First-principles data

With r²SCAN+D3(BJ), we obtain for Ga4TeSe2S [#6] (remark: doubtful) a density ρ of 4.861 g cm⁻³.
Calculations on Sr4LiHgPd8Sb6 [#121] with r2SCAN meta-GGA yield a density ρ of 7.791 g cm⁻³, a mean NN distance of 2.808 Å, a lattice parameter a of 6.548 Å, a cell length c of 21.27 Å, an average bond length from Li to its 4 closest atoms of 2.616 Å and an average bond length from Hg to its 4 closest atoms of 2.737 Å.
Calculations on MgZnSi2N4 [#82] with HSE06 hybrid DFT yield a density ρ of 4.037 g cm⁻³, a mean NN distance of 1.825 Å, an average bond length from Zn to its 4 closest atoms of 2.064 Å and an average bond length from Mg to its 4 closest atoms of 2.070 Å.
With DFT (PBEsol), we obtain for BiSb3Te6 [#11] a density ρ of 6.700 g cm⁻³, a mean NN distance of 2.950 Å, a lattice parameter a of 12.57 Å, a unit-cell edge length b of 4.261 Å, a cell length c of 13.05 Å and a ∠(a, c) of the conventional cell of 108.2 deg.
Calculations on Mg4LaCePtCu [Amm2] with DFT (PBEsol) yield a density ρ of 5.949 g cm⁻³, a mean NN distance of 2.805 Å, a lattice parameter a of 8.201 Å, a unit-cell edge length b of 4.291 Å, a cell length c of 10.07 Å and an average bond length from La to its 13 closest atoms of 3.312 Å.
Calculations on In3AlGaP5 [#20] with HSE06 hybrid DFT yield a density ρ of 4.225 g cm⁻³, a mean NN distance of 2.463 Å, a lattice parameter a of 5.709 Å, a unit-cell edge length b of 28.74 Å, a cell length c of 5.711 Å and an average bond length from Ga to its 4 closest atoms of 2.405 Å.
Calculations on Au2InSbO4 [#10] with r2SCAN meta-GGA yield a density ρ of 9.054 g cm⁻³, a mean NN distance of 2.090 Å, an average bond length from In to its 6 closest atoms of 2.201 Å and an average bond length from Sb to its 6 closest atoms of 2.302 Å.
Calculations on TiW2Al9 [#69] with r2SCAN meta-GGA yield a density ρ of 6.065 g cm⁻³, a mean NN distance of 2.672 Å, a lattice parameter a of 5.365 Å, a unit-cell edge length b of 8.338 Å, a cell length c of 16.12 Å and an average bond length from Ti to its 12 closest atoms of 2.769 Å.
Calculations on K3Ba6BiSb2O3 [#12] with HSE06 hybrid DFT yield a density ρ of 5.162 g cm⁻³, a mean NN distance of 2.893 Å, a lattice parameter a of 13.06 Å, a unit-cell edge length b of 7.643 Å, a cell length c of 9.296 Å and a ∠(a, c) of the conventional cell of 91.14 deg.
Calculations on Ta8VCrC8 [#83] with r2SCAN meta-GGA yield a density ρ of 12.78 g cm⁻³, a mean NN distance of 2.096 Å, a lattice parameter a of 6.942 Å, a cell length c of 4.441 Å, an average bond length from Cr to its 4 closest atoms of 2.154 Å and an average bond length from V to its 4 closest atoms of 2.147 Å.
With HSE06 hybrid DFT, we obtain for Ti3SnO8 [#71] a density ρ of 5.020 g cm⁻³, a mean NN distance of 1.955 Å, a lattice parameter a of 6.020 Å, a unit-cell edge length b of 6.546 Å, a cell length c of 6.552 Å and an average bond length from Sn to its 6 closest atoms of 2.044 Å.
Calculations on Ru2PN3 [Pm] with r2SCAN meta-GGA yield a density ρ of 7.324 g cm⁻³, a mean NN distance of 1.680 Å, a lattice parameter a of 4.298 Å, a unit-cell edge length b of 2.779 Å, a cell length c of 5.227 Å and a ∠(a, c) of the conventional cell of 92.53 deg.
With r2SCAN meta-GGA, we obtain for La3Ni2N3SbP [#63] a density ρ of 7.095 g cm⁻³, a mean NN distance of 2.198 Å, a lattice parameter a of 5.714 Å, a unit-cell edge length b of 22.07 Å, a cell length c of 5.411 Å and an average P nearest-neighbor distance of 1.707 Å.
With r2SCAN meta-GGA, we obtain for Ta5VRhNi [Pmm2] a density ρ of 14.46 g cm⁻³, a mean NN distance of 2.582 Å, a lattice parameter a of 5.064 Å, a unit-cell edge length b of 5.080 Å, a cell length c of 4.988 Å and an average bond length from V to its 14 closest atoms of 2.930 Å.
With r2SCAN meta-GGA, we obtain for HfZrFe2Cu [#9] a density ρ of 9.711 g cm⁻³, a mean NN distance of 2.392 Å, a lattice parameter a of 8.815 Å, a unit-cell edge length b of 4.916 Å, a cell length c of 7.323 Å and a ∠(a, c) of the conventional cell of 106.5 deg.
With r2SCAN meta-GGA, we obtain for NiPdSi [#189] a density ρ of 8.490 g cm⁻³, a mean NN distance of 2.419 Å, a lattice parameter a of 6.563 Å, a cell length c of 3.039 Å, an average bond length from Pd to its 4 closest atoms of 2.384 Å and an average bond length from Ni to its 4 closest atoms of 2.538 Å.
Calculations on WNi5PtCu5 [#8] with r2SCAN meta-GGA yield a density ρ of 11.67 g cm⁻³, a mean NN distance of 2.482 Å, a lattice parameter a of 11.04 Å, a unit-cell edge length b of 3.669 Å, a cell length c of 6.955 Å and a ∠(a, c) of the conventional cell of 90.33 deg.
Calculations on K3RbCdP2 [#160] with r2SCAN meta-GGA yield a density ρ of 2.397 g cm⁻³, a mean NN distance of 2.952 Å, a lattice parameter a of 5.727 Å, a cell length c of 27.59 Å, an average bond length from Rb to its 9 closest atoms of 3.688 Å and an average bond length from K to its 9 closest atoms of 3.645 Å.
With r2SCAN meta-GGA, we obtain for Zr4TaNbSi4 [#83] a density ρ of 7.054 g cm⁻³, a mean NN distance of 2.592 Å, a lattice parameter a of 6.870 Å, a cell length c of 3.746 Å, an average bond length from Ta to its 4 closest atoms of 2.712 Å and an average bond length from Nb to its 4 closest atoms of 2.721 Å.
With r2SCAN meta-GGA, we obtain for Zr4SeS3 [I4mm] a density ρ of 5.979 g cm⁻³, a mean NN distance of 2.645 Å, a lattice parameter a of 5.096 Å, a cell length c of 11.55 Å, an average bond length from S to its 6 closest atoms of 2.719 Å and an average bond length from Se to its 6 closest atoms of 2.766 Å.
With r2SCAN meta-GGA, we obtain for Hf3Ta3Ir10 [P2/m] a density ρ of 19.53 g cm⁻³, a mean NN distance of 2.700 Å, a lattice parameter a of 5.638 Å, a unit-cell edge length b of 4.045 Å, a cell length c of 11.19 Å and a ∠(a, c) of the conventional cell of 90.06 deg.
With r2SCAN meta-GGA, we obtain for MgZn3W4N8 [C2/m] a density ρ of 11.26 g cm⁻³, a mean NN distance of 2.136 Å, a lattice parameter a of 22.06 Å, a unit-cell edge length b of 2.911 Å, a cell length c of 5.039 Å and a ∠(a, c) of the conventional cell of 103.2 deg.
With r2SCAN meta-GGA, we obtain for BaHCl2 [#10] a density ρ of 3.478 g cm⁻³, a mean NN distance of 2.449 Å, a lattice parameter a of 5.183 Å, a unit-cell edge length b of 5.226 Å, a cell length c of 7.377 Å and a ∠(a, c) of the conventional cell of 90.70 deg.
Calculations on LaPdSi2 [#63] with r2SCAN meta-GGA yield a density ρ of 6.355 g cm⁻³, a mean NN distance of 2.645 Å, a lattice parameter a of 4.349 Å, a unit-cell edge length b of 17.08 Å, a cell length c of 4.242 Å and an average bond length from Si to its 3 closest atoms of 2.453 Å.
Calculations on Rb2K2Mg4BiSb3 [#107] with r2SCAN meta-GGA yield a density ρ of 3.794 g cm⁻³, a mean NN distance of 3.185 Å, a lattice parameter a of 6.890 Å, a cell length c of 16.98 Å, an average bond length from Bi to its 4 closest atoms of 2.987 Å and an average bond length from Sb to its 4 closest atoms of 2.928 Å.
Calculations on YLuInSc3Pd6 [#44] with r2SCAN meta-GGA yield a density ρ of 8.525 g cm⁻³, a mean NN distance of 2.851 Å, a lattice parameter a of 4.716 Å, a unit-cell edge length b of 6.731 Å, a cell length c of 14.14 Å and an average bond length from Lu to its 8 closest atoms of 2.869 Å.
With r2SCAN meta-GGA, we obtain for Cu8Li5Zn [C2/m] a density ρ of 5.982 g cm⁻³, a mean NN distance of 2.496 Å, a lattice parameter a of 4.531 Å, a unit-cell edge length b of 17.82 Å, a cell length c of 4.533 Å and a ∠(a, c) of the conventional cell of 112.6 deg.
Calculations on Ti3Ni4Ge4 [#71] with r2SCAN meta-GGA yield a density ρ of 7.370 g cm⁻³, a mean NN distance of 2.422 Å, a lattice parameter a of 3.778 Å, a unit-cell edge length b of 6.434 Å, a cell length c of 12.40 Å and an average bond length from Ti to its 6 closest atoms of 2.733 Å.
Calculations on Fe2Au4Pd3 [#12] with r2SCAN meta-GGA yield a density ρ of 14.43 g cm⁻³, a mean NN distance of 2.740 Å, a lattice parameter a of 8.985 Å, a unit-cell edge length b of 3.910 Å, a cell length c of 8.438 Å and a ∠(a, c) of the conventional cell of 108.8 deg.
With r2SCAN meta-GGA, we obtain for Zr5C4N [#71] a density ρ of 6.674 g cm⁻³, a mean NN distance of 2.326 Å, a lattice parameter a of 3.319 Å, a unit-cell edge length b of 4.682 Å, a cell length c of 16.59 Å and an average bond length from Zr to its 6 closest atoms of 2.345 Å.
With r2SCAN meta-GGA, we obtain for Hf3Sc3Ru4Ga2 [#139] a density ρ of 9.779 g cm⁻³, a mean NN distance of 2.779 Å, a lattice parameter a of 4.612 Å, a cell length c of 19.39 Å, an average bond length from Sc to its 14 closest atoms of 3.002 Å and an average bond length from Hf to its 14 closest atoms of 3.003 Å.
Calculations on IrWO4 [#109] with r2SCAN meta-GGA yield a density ρ of 10.88 g cm⁻³, a mean NN distance of 1.962 Å, a lattice parameter a of 6.519 Å, a cell length c of 6.319 Å, an average bond length from Ir to its 6 closest atoms of 2.048 Å and an average bond length from W to its 6 closest atoms of 1.979 Å.